First-principles data

Crystal & Symmetry & Functional & Remark & Energy of mixing from MgAgSe2O6 and MgAgS2O6 in the C2/m structure [meV/atom] \\
\hline
monoclinic MgAgSeSO₆ & Cm & LDA & doubtful: it includes the strain energy of another functional's geometry & 34.59 \\